Simulation summary

1. tetragonal Ta2IrC2 (tantalum iridium carbide) [I4/mmm]: DFT (PBEsol) ΔE_f -0.54 eV atom⁻¹
2. monoclinic As3KSi8 [P21/m]: r2SCAN meta-GGA ΔE_f -0.16 eV atom⁻¹